First-principles data

Calculations on orthorhombic HfTi2O [Cmmm, #65] with PBEsol yield a ΔEf of -1.5 eV atom⁻¹.